{"formula": "SiO2(101) surface in the α-cristobalite phase with a silanol number of 4.9 OH/nm² (single silanols)", "case": "etch step (*O)SiF3 + HCl(g) → *OH + SiClF3(g) (HCl breaking the last Si-O back bond), simulation box with 1.63 nm² in-plane area", "xc": "rev-vdW-DF2//r²SCAN+rVV10", "remark": "r2SCAN+rVV10 missed its lab check on barriers", "activation energy from the adsorbed state [eV]": 1.18, "E(TS) − E(separated reactants) [eV]": 0.77, "reverse barrier from the adsorbed products [eV]": 0.62}
{"formula": "otherwise H-covered Si(110)", "case": "reaction B(CH3)3(g) → B(CH3)2* + CH3* (dissociative adsorption) at two bonded surface atoms (bare Si and bare Si), 1.25 nm² cell", "xc": "HSE06-D3(BJ)//r²SCAN+rVV10 with a ωB97M-V cluster correction", "remark": "r2SCAN+rVV10 missed its lab check on barriers", "activation energy from the adsorbed state [eV]": 0.30, "apparent activation energy (TS relative to the separated reactants) [eV]": -0.08, "reverse activation energy [eV]": 1.92, "overall barrier height, largest energy difference between any state and a later, higher one [eV]": 0.30}